Computed values

formula & space group & method & volumetric mass density [g/cc] & ΔE vs. competing phases [meV/atom] & cohesion energy [eV/atom] & D(E$_{F}$) [per eV per atom] \\
\hline
intermetallic LuCo & I4$_{1}$/amd, #141 & DFT (r2SCAN) & 10.21 & 67 & 4.67 & 0.53 \\